{"compound": "TiAl3-type Pd₃In", "system": "started as I4/mmm (form 2)", "method": "GGA-PBE", "remark": "doubtful: it includes the strain energy of another functional's geometry", "formation energy [eV per atom]": -0.4}
{"compound": "HfTi3NbN5", "space_group": "I4mm", "method": "LAK", "formation energy [eV per atom]": -1.7}